First-principles data

We ran MS1 on La2FeRhSi4 [Pm] and found that its average DOS within approximately ±0.4 eV of the Fermi level is 0.366 states/eV per atom.
We ran LDA on hexagonal LaYNi4Ga2 intermetallic [P-6m2, No. 187] and found that its average DOS within approximately ±0.4 eV of the Fermi level is 0.664 states/eV per atom.
We ran optB86b-vdW on a neutral C interstitial (C(i)) in rhombohedral Sc8C3O [R-3m, No. 166] (48-atom cell) and found that its average DOS within approximately ±0.4 eV of the Fermi level is 0.662 states/eV per atom.
When Zn incorporated on the Pd sublattice (Zn(Pd)) (site 1 of 4) in tetragonal tantalum palladium antimonide (TaPd9Sb2) [P4/mmm, No. 123] (5.56% Zn) is calculated with r2SCAN, the average DOS within approximately ±0.4 eV of the Fermi level is 0.561 states/eV per atom.
When a neutral Al-on-Mg antisite (Al(Mg)) in tetragonal MgInAl intermetallic [I4mm, No. 107] (27-atom cell) is calculated with HSE06, the average DOS within approximately ±0.4 eV of the Fermi level is 0.406 states/eV per atom.
We ran HSE06 on a neutral Ag vacancy (next to 2 Ag and 10 Au) in Au7Ag5 [C2/m] (36-atom cell) and found that its average DOS within approximately ±0.4 eV of the Fermi level is 0.221 states/eV per atom.
When a neutral C interstitial (C(i)) in orthorhombic Ti6CO2 [Pnnm, No. 58] (36-atom cell) is calculated with r2SCAN (remark: doubtful: a label or description may not fit the structure that was computed), the average DOS within approximately ±0.4 eV of the Fermi level is 0.616 states/eV per atom.
When Si incorporated on the Ge sublattice (Si(Ge)) in trigonal scandium zinc aluminum germanide (Sc3ZnAl3Ge2) [P31m, No. 157] (1 in 6) is calculated with LDA, the average DOS within approximately ±0.4 eV of the Fermi level is 0.484 states/eV per atom.
When a neutral Sr monovacancy (V(Sr)) in tetragonal strontium gold zinc silicide (SrAuZnSi2) [I-4m2, No. 119] (25-atom cell) is calculated with r²SCAN+SOC, the average DOS within approximately ±0.4 eV of the Fermi level is 0.276 states/eV per atom.
When Cd substituting for Ag in IrAgCu6 [P4/mmm] (1 in 4) is calculated with LDA, the average DOS within approximately ±0.4 eV of the Fermi level is 0.554 states/eV per atom.
When orthorhombic calcium gold gallium germanide (CaAu5GaGe) [Imm2, No. 44] is calculated with r²SCAN-L, the average DOS within approximately ±0.4 eV of the Fermi level is 0.357 states/eV per atom.
We ran r²SCAN+SOC on A15 IrTi3 and found that its average DOS within approximately ±0.4 eV of the Fermi level is 1.219 states/eV per atom.
When Mo incorporated on the Zr sublattice (Mo(Zr)) in orthorhombic ZrIrGa2 intermetallic [Cmcm, No. 63] (1 in 8) is calculated with HSE06, the average DOS within approximately ±0.4 eV of the Fermi level is 0.277 states/eV per atom.
We ran HSE06 on orthorhombic Mo7WCr intermetallic [Fmm2, No. 42] and found that its average DOS within approximately ±0.4 eV of the Fermi level is 0.453 states/eV per atom and its mixing energy relative to Mo8Cr and W8Cr in the I4/mmm structure is -2.725 meV per atom.
We ran HSE06 on In incorporated on the Ge sublattice (In(Ge)) in trigonal titanium germanide (Ti5Ge3) [P-31m, No. 162] (1 in 18) and found that its average DOS within approximately ±0.4 eV of the Fermi level is 0.432 states/eV per atom.
When Cl incorporated on the C sublattice (Cl(C)) in vanadium aluminum carbide MAX phase [P63/mmc, No. 194] (1 in 8) is calculated with r²SCAN+D3(BJ), the average DOS within approximately ±0.4 eV of the Fermi level is 0.563 states/eV per atom.
We ran PBEsol on triclinic Al5ScAs5Se [P1, No. 1] and found that its average DOS within approximately ±0.4 eV of the Fermi level is 0.205 states/eV per atom, its shear modulus (VRH average) is 49.39 GPa, its VRH Young's modulus is 124.8 GPa, its mixing energy relative to Sc6As5Se and Al6As5Se in the C2/m structure is 44.80 meV per atom, its Poisson's ratio νH in the Hill approximation is 0.263 and its polycrystalline longitudinal sound velocity is 5.709 km s⁻¹.
We ran r²SCAN+D3(BJ) on Ga incorporated on the Sb sublattice (Ga(Sb)) (site 2 of 3) in hexagonal Sb2Te (1 in 24) and found that its average DOS within approximately ±0.4 eV of the Fermi level is 0.201 states/eV per atom.
When a neutral Sn monovacancy (V(Sn)) in tetragonal MgPt6Sn intermetallic [P4/mmm, No. 123] (32-atom cell) is calculated with r2SCAN, the average DOS within approximately ±0.4 eV of the Fermi level is 0.693 states/eV per atom.
We ran PBEsol on Mn substituting for Ru in SrRu2SiP [I4mm] (1 in 10) and found that its average DOS within approximately ±0.4 eV of the Fermi level is 0.494 states/eV per atom, its DOS spin polarization near EF is -10.51 %, its total magnetic moment per cell is 1.397 Bohr magnetons and its largest on-site spin moment is 1.419 Bohr magnetons.
We ran r²SCAN+rVV10 on a neutral Mg monovacancy (V(Mg)) (next to 10 Mg and 2 Zn) in hexagonal magnesium zinc silicide (Mg14ZnSi) [P-6m2, No. 187] (32-atom cell) and found that its average DOS within approximately ±0.4 eV of the Fermi level is 0.369 states/eV per atom.
We ran r²SCAN-L on I incorporated on the Te sublattice (I(Te)) (site 1 of 2) in rhombohedral La8GeP3Te4 [R-3m, No. 166] (1 in 8) and found that its average DOS within approximately ±0.4 eV of the Fermi level is 0.423 states/eV per atom.
We ran r2SCAN on cubic NaBi2 intermetallic [Fd-3m, No. 227] (remark: doubtful) and found that its average DOS within approximately ±0.4 eV of the Fermi level is 0.264 states/eV per atom.
We ran PBEsol on a neutral Pt vacancy (12-fold site) in CaPt3P [C2/m] (30-atom cell) and found that its average DOS within approximately ±0.4 eV of the Fermi level is 0.365 states/eV per atom.